DFT results

formula, symmetry, case, functional, remark, defect formation enthalpy ΔH_f [eV], measured
W2NiAl5, P4/mmm, "neutral aluminum-on-tungsten antisite (AlW) (next to 8 Al and 4 Ni), 32-atom cell, μ_i = μ_i(pure element)", PBEsol, -, -0.02, -
WMoS2Se2, Pm, "neutral Mo vacancy (next to 2 S and 4 Se), 24-atom cell, from the pure elements", vdW-DF-cx, doubtful: it includes the strain energy of another functional's geometry, 5.34, -
MoSi3C4, P3m1, "neutral interstitial carbon (C_i), 32-atom cell, μ_i = μ_i(pure element)", RPBE, doubtful: it includes the strain energy of another functional's geometry, 1.94, -
Ge3N4, I-43d, "neutral interstitial germanium (Ge_i), 28-atom host supercell, N-rich regime", PBEsol, -, 7.39, -
ordered Ga0.75Al0.25N, P-43m, "neutral gallium vacancy (VGa), 32-atom cell, μ_i = μ_i(pure element)", LDA, doubtful: it includes the strain energy of another functional's geometry, 8.06, -
La2NiZnO6, R-3, "neutral zinc vacancy (VZn), 40-atom cell, μ_i = μ_i(pure element)", PBEsol, doubtful, 4.70, -
Nb2MnCoSb2, R3m, "neutral manganese-on-cobalt antisite (MnCo), 24-atom cell, μ_i = μ_i(pure element)", PET-OMat-S (machine-learned potential), -, 0.43, -
Ti2PtNiSi2, Pmc2_1, "neutral silicon vacancy (VSi) (site 2 of 2), 24-atom cell, μ_i = μ_i(pure element)", MACE-MPA-0 (machine-learned potential), -, 3.04, -
Sc2CO, R-3m, "neutral carbon vacancy (VC), 28-atom cell, μ_i = μ_i(pure element)", PBEsol, -, 0.81, -
ullmannite (NiSbS), -, "neutral sulfur-on-antimony antisite (SSb), 24-atom cell, μ_i = μ_i(pure element)", LDA, doubtful: it includes the strain energy of another functional's geometry, 0.50, -
Sc2Ge2Te5, P-3m1, "neutral Sc vacancy, 36-atom cell, from the pure elements", MACE-MPA-0 (machine-learned potential), doubtful: it includes the strain energy of another functional's geometry, 3.62, -
Mg3Sn, Pm-3m, "neutral tin-on-magnesium antisite (SnMg), 32-atom host supercell, Sn-rich regime", LAK, doubtful: it includes the strain energy of another functional's geometry, 0.33, -
La2Ni2In, P4/mbm, "neutral Ni-on-In antisite, 30-atom cell, from the pure elements", PBEsol, -, 1.40, -
CaPbF4, R-3m, "neutral lead vacancy (VPb), 24-atom supercell under -1% (0001) biaxial strain ({111} of the parent cubic lattice), pure-element chemical potentials", PBE, doubtful: it includes the strain energy of another functional's geometry, 4.94, -
TaNbN, P31m, "neutral nitrogen vacancy (VN) (site 1 of 2), 27-atom cell, μ_i = μ_i(pure element)", r²SCAN, -, 3.64, -
BaMnO3, Pm-3m, "neutral barium vacancy (VBa), 40-atom cell, μ_i = μ_i(pure element)", PBEsol, -, 8.30, -
Hf2Ti2CN3, R3m, "neutral C vacancy, 32-atom cell, from the pure elements", PET-OMat-S (machine-learned potential), -, 1.51, -
rhombohedral Sb, -, "neutral carbon at an interstitial site (C_i), 32-atom cell, μ_i = μ_i(pure element)", PET-OMat-S (machine-learned potential), -, 3.80, -
Mg5ZnO6, Cmmm, "neutral magnesium vacancy (VMg) (site 3 of 3), 24-atom cell, μ_i = μ_i(pure element)", LDA, doubtful: it includes the strain energy of another functional's geometry, 7.93, -
Al2NP, R-3m, "neutral phosphorus-on-aluminum antisite (PAl), 28-atom cell, μ_i = μ_i(pure element)", PET-OMAD-S (machine-learned potential), -, 0.65, -
Ti2S3Se, P3m1, "neutral Se vacancy, 24-atom cell, from the pure elements", optB86b-vdW, doubtful: it includes the strain energy of another functional's geometry, 1.11, -
Co2FeSi, Fm-3m, "neutral iron vacancy (VFe), 32-atom cell, μ_i = μ_i(pure element)", MACE-MPA-0 (machine-learned potential), -, 0.71, -
ordered NbSe1.75Te0.25, P3m1, "neutral selenium vacancy (VSe) (site 2 of 7), 36-atom cell, μ_i = μ_i(pure element)", PET-OMat-S (machine-learned potential), doubtful: it includes the strain energy of another functional's geometry, 2.57, -
AlSb, F-43m, "neutral Al vacancy, 32-atom cell, Sb-rich", PBE, -, 2.39, -
Pd6ZnPb, P4/mmm, "neutral palladium-on-lead antisite (PdPb), 32-atom cell, μ_i = μ_i(pure element)", PET-OMAD-S (machine-learned potential), -, 1.31, -
Ti2MoNi, Fm-3m, "neutral Ti-on-Ni antisite, 32-atom cell, from the pure elements", PBEsol, -, 1.25, -
ordered Zr3Co2Ge0.5Si2.5, Cm, "neutral oxygen at an interstitial site (O_i), 48-atom cell, μ_i = μ_i(pure element)", PBE, doubtful: it includes the strain energy of another functional's geometry, -3.76, -
ordered Ge1.5Si1.5N4, Imm2, "neutral oxygen at an interstitial site (O_i), 28-atom cell, μ_i = μ_i(pure element)", PBEsol, -, 1.66, -
In4GaP5, Cm, "neutral Ga-on-P antisite (site 2 of 5), 30-atom cell, from the pure elements", PBEsol, doubtful, 2.11, -
hcp Ag, -, "neutral vacancy (VAg), 36-atom cell, μ_i = μ_i(pure element)", MACE-MPA-0 (machine-learned potential), -, 0.77, Ag (Fm-3m): vacancy formation energy 1.13 eV (monovacancy)
TiTaAl6, Cmmm, "neutral Ta vacancy, 32-atom cell, from the pure elements", MACE-MPA-0 (machine-learned potential), -, 2.22, -
Sc4In3N7, C2/m, "neutral scandium-on-indium antisite (ScIn) (site 2 of 2), 28-atom cell, μ_i = μ_i(pure element)", SevenNet-l3i5 (machine-learned potential), -, -4.48, -